{"formula": "Al2PSb", "sg": "Pm", "xc": "HSEsol", "computed band gap [eV]": 1.25}
{"formula": "SnGe3", "sg": "P3m1", "xc": "LDA", "remark": "doubtful", "density of states within about 0.4 eV of the Fermi level [states/eV per atom]": 0.143}
{"formula": "monoclinic ordered Mg₀.₄Cd₀.₆O", "sg": "C2/m", "case": "neutral magnesium monovacancy, 30-atom cell", "xc": "LDA", "net spin moment of the cell [μB]": 2, "largest spin moment on one atom [μB]": 0.167}
{"formula": "SnGeS2", "sg": "P21/m", "xc": "r²SCAN", "computed smallest direct gap [eV]": 1.093}
{"formula": "orthorhombic ordered Cd₀.₂₅Zn₀.₇₅Se₀.₇₅Te₀.₂₅", "sg": "Pmm2", "case": "selenium-site sulfur (site 2 of 3), 1 in 12", "xc": "HSE06@PBE", "computed widest gap near the Fermi level [eV]": 1.539, "computed gap between filled and empty levels [eV]": 1.539}
{"formula": "tetragonal intermetallic NaYBi(100) surface", "sg": "I4/mmm", "case": "4.8 Å film", "xc": "GGA-PBEsol", "mean distance to the nearest neighbour [Å]": 3.080, "distance between the film's outermost nuclei [Å]": 2.515, "shortest distance between two atoms [Å]": 2.986}
{"formula": "monoclinic MoW₂Ge₂Si₄", "sg": "Cm", "case": "neutral nitrogen interstitial, 27-atom cell, from the pure elements", "xc": "GGA-PBE", "defect formation energy [eV]": 2.59}
{"formula": "orthorhombic iridium platinum oxide IrPtO₄(100) surface", "sg": "Cmmm", "case": "12.9 Å film", "xc": "GGA-PBE", "surface energy [J/m²]": 0.87}
{"formula": "monoclinic HfSSe", "sg": "Cm", "case": "neutral hafnium monovacancy (next to 3 S and 3 Se), 27-atom cell, from the pure elements", "xc": "PET-MAD-S 1.6 (machine-learned potential)", "remark": "doubtful: it includes the strain energy of another functional's geometry", "defect formation energy [eV]": 7.00}
{"formula": "α-Li₃N(101̄0) surface", "case": "15.6 Å film", "xc": "r²SCAN", "electron affinity [eV]": 1.61}
{"formula": "monoclinic ordered ZnS₀.₂₅Se₀.₂₅Te₀.₅", "sg": "Cm", "case": "neutral oxygen interstitial, 32-atom cell", "xc": "GGA-PBE", "largest shift of a host atom [Å]": 0.793}
{"formula": "Janus SnSSe", "sg": "P3m1", "xc": "rev-vdW-DF2", "hole mass (harmonic mean over directions) [m_e]": 0.787}
{"formula": "trigonal ordered Sn₀.₅Ge₀.₅", "sg": "P3̄m1", "xc": "optB88-vdW", "density of states within about 0.4 eV of the Fermi level [states/eV per atom]": 0.070}
{"formula": "tetragonal strontium niobium titanium oxide Sr₂NbTiO₆", "sg": "P4/mmm", "xc": "SevenNet-l3i5 (machine-learned potential)", "volume [Å³ per atom]": 13.0}
{"formula": "rhombohedral GeBiSbS₄", "sg": "R3m", "case": "neutral germanium-on-bismuth antisite defect, 28-atom cell, from the pure elements", "xc": "LDA", "remark": "doubtful: it includes the strain energy of another functional's geometry", "defect formation energy [eV]": 0.49}
{"formula": "In", "case": "(001) thin film, about 7 Å thick, with Al for the outermost In", "xc": "GGA-PBEsol", "mean distance to the nearest neighbour [Å]": 2.790, "height between the outermost atoms [Å]": 3.892, "distance from a replaced site to the nearest atom of the rest of the film [Å]": 2.790}